DFT results

[rev-vdW-DF2] elementary step CH3C(O)CHCHCHC* + O* → CH3C(O)CHCCHC* + OH* on Ru(0001) (remark: this method missed its lab check): reaction barrier referenced to the separately adsorbed reactants = 1.56 eV
[r²SCAN+rVV10//rev-vdW-DF2] the reaction Mo(acac)2* + O* → Mo(acac)* + CH3C(O)2CHC(CH3)O* on Mo(321), acac: acetylacetonate (remark: the same calculation in rev-vdW-DF2 missed its lab check; a much lower path may exist; only an estimate, as no saddle converged): reaction barrier referenced to the separately adsorbed reactants = 2.45 eV